Calculated properties

Co4PdNi3 [C2/m]; DFT-r2SCAN; lattice parameter along the a axis: 16.41 angstrom; length of lattice vector b: 2.522 angstrom; length of lattice vector c: 4.374 angstrom
MgW2O6 [Pmn21], N-on-O substitution (site 1 of 4), site fraction 1/24; DFT-r2SCAN; lattice parameter along the a axis: 7.471 angstrom; length of lattice vector b: 5.366 angstrom; length of lattice vector c: 5.144 angstrom; mean distance between the dopant and its 3 nearest neighbours: 1.979 angstrom; per-atom volume change ΔV/V0: -0.151 %
Nb2MoCo [Fm-3m]; DFT-PBEsol; lattice parameter along the a axis: 6.240 angstrom; ρ: 9.314 g/cm3; avg. NN distance rNN: 2.702 angstrom; minimum nearest-neighbour distance: 2.702 angstrom
W3VS5Se3 [Pm]; r2SCAN+rVV10; lattice parameter along the a axis: 5.581 angstrom; length of lattice vector b: 3.223 angstrom; length of lattice vector c: 12.59 angstrom
W4MoO12 [I4/mmm], Ta-on-W substitution, site fraction 1/8; DFT-r2SCAN; lattice parameter along the a axis: 7.581 angstrom; length of lattice vector c: 7.255 angstrom; mean distance between the dopant and its 6 nearest neighbours: 1.970 angstrom; per-atom volume change ΔV/V0: 0.302 %
hexagonal tungsten mononitride [P-6m2], La-on-W substitution, with 5.56% lanthanum; DFT-r2SCAN; lattice parameter along the a axis: 2.891 angstrom; length of lattice vector c: 3.041 angstrom; mean distance between the dopant and its 6 nearest neighbours: 2.469 angstrom; per-atom volume change ΔV/V0: 8.035 %
χ-WCo3, Y-on-W substitution, site fraction 1/6; DFT-PBEsol; lattice parameter along the a axis: 5.085 angstrom; length of lattice vector c: 4.082 angstrom; mean distance between the dopant and its 12 nearest neighbours: 2.618 angstrom; per-atom volume change ΔV/V0: 2.484 %
TiCo2Pt [P42/mmc], Sc-on-Ti substitution, site fraction 1/8; DFT-PBEsol; lattice parameter along the a axis: 3.682 angstrom; length of lattice vector c: 7.407 angstrom; mean distance between the dopant and its 12 nearest neighbours: 2.655 angstrom; per-atom volume change ΔV/V0: 1.134 %